formula; space group; system; functional; remark; result
TiNbSi2P2; No. 99; -; r2SCAN meta-GGA; -; ΔHf -0.7 eV/atom
Na2S2O6; No. 162; -; r2SCAN meta-GGA; -; "S–O nearest-neighbor distance 1.46 angstrom; Na–O nearest-neighbor distance 2.39 angstrom"
CaHf3N4 (calcium hafnium nitride); No. 194; -; r2SCAN meta-GGA; -; ΔHf -1.9 eV/atom
NdNi4Cd; F-43m; -; r2SCAN meta-GGA; -; "Nd 5d PDOS at EF (states/eV/Nd atom) 0.18; Ni 3d PDOS at EF (states/eV/Ni atom) 0.53; Cd 4d PDOS at EF (states/eV/Cd atom) 0.003"
intermetallic Y2Mg6Zr; No. 191; -; r2SCAN meta-GGA; -; "⟨V_Bader⟩(Y) 27.7 Å3; ⟨V_Bader⟩(Mg) 16.3 Å3; ⟨V_Bader⟩(Zr) 63.5 Å3"
UPd2Al3; P6/mmm; -; r2SCAN meta-GGA; -; "average net Bader charge per U atom 1.51 e; average net Bader charge per Pd atom -2.24 e; average net Bader charge per Al atom 0.99 e"
intermetallic Au6Zn8Sn; No. 148; -; r2SCAN meta-GGA; metallic, and in good metals electrons carry most of the heat; "K/G 4.38; speed of longitudinal sound waves 3.47 km s⁻¹; vt 1.45 km s⁻¹; vm 1.64 km s⁻¹; characteristic Debye temperature Θ 187 K; κ_min 0.52 W m-1 K-1"
MnB2 (manganese boride); No. 59; -; r2SCAN meta-GGA; -; "⟨V_Bader⟩(Mn) 8.8 Å3; ⟨V_Bader⟩(B) 7.3 Å3"
Sc2Ni3B6; Cmmm; -; r2SCAN meta-GGA; -; "absorption cross section per unit volume of a small sphere in water from 400 to 700 nm 18 μm²/μm³; absorption cross section per unit volume of a small sphere in water from 700 to 1350 nm 4.6 μm²/μm³"
RbSb4F13; No. 87; 121Sb Mössbauer parameters; r²SCAN+rVV10; -; "isomer shift at Sb nuclei (InSb standard) -6.03 mm/s; e²qQ for Sb 16.44 mm/s; electric field gradient Vzz at Sb -37.5 ×10²¹ V/m²; asymmetry parameter of the electric field gradient at Sb 0.14"
SrPd2P4; Fddd; -; r2SCAN meta-GGA; -; "imaginary part of the interband dielectric function at 0.5 eV 27; imaginary part of the interband dielectric function at 0.75 eV 19; imaginary part of the interband dielectric function at 1 eV 19; imaginary part of the interband dielectric function at 1.25 eV 14; imaginary part of the interband dielectric function at 1.5 eV 12; imaginary part of the interband dielectric function at 2 eV 11"
ZnNiP2O7; No. 14; -; r²SCAN+U; -; "K/G 2.12; speed of longitudinal sound waves 7.16 km s⁻¹; vt 3.86 km s⁻¹; vm 4.30 km s⁻¹; characteristic Debye temperature Θ 579 K; κ_min 1.7 W m-1 K-1"